Calculations on an O atom (neighbours Ga at 1.85 Å (which has 4 O), Zn at 2.04 Å (3 O), Zn at 2.05 Å (5 O), In at 2.14 Å (5 O)) in low-density amorphous InGaZnO4 (5.53 g/cm³) (melt-quench model no. 3, without defects) with LAK ΔSCF on r²SCAN geometries (remark: not checked against measurements; a learned potential made the glass) yield an O 1s chemical shift in binding energy, referenced to the average of all O sites in the defect-free film of 0.60 eV.